Simulation summary

hydroxylated bixbyite In2O3(111), with 3.4 bridging OH per nm², Cl atom (in AlCl2; bonded to Al; accepting an H bond from O) of the adsorbed product of the step O-H* + AlCl3 → O-AlCl2* + HCl, coverage 0.56 per nm² | r2SCAN+rVV10 (remark: the product may have lower forms) | bonded Cl–Al distance 2.16 Å | H-to-acceptor distance in the hydrogen bond received from oxygen 2.34 Å | z coordinate relative to the highest non-hydrogen atom of the slab without adsorbate 2.4 Å
Si(100)-(2×1):Cl with Cl–Si–Si–Cl dimers, Cl atom (in AlCl2; bonded to Al; one of 2 alike) of reacted AlMeCl2 (split into AlCl3 (with Cl from the slab, with no bond to the surface) and CH3 (on Si)), adsorption density 0.85 nm⁻² | r2SCAN+rVV10 (remark: other products may be lower) | bonded Cl–Al distance 2.08 Å | z coordinate relative to the highest non-hydrogen atom of the slab without adsorbate 3.2 Å